Formula & Space group & Method & Result \\
\hline
Cs2K2Cd2Te3Se & C2 & PBEsol & energy of formation -0.71 eV per atom \\
Cd$_2$Cs$_2$SnTe$_4$ & C2/m & HSE06 & calculated band gap 1.48 eV \\